Computed values

DFT (r2SCAN) run on wurtzite AlN in P6_3mc, Zr-H pair (Zr_Al–H_i), net charge 0 e (remark: such values missed their lab check) finished: initial-state N 1s core-level shift (CLS) in binding energy vs. pristine bulk, mean over 2 atoms 4.1 Å from the defect centre = -0.15 eV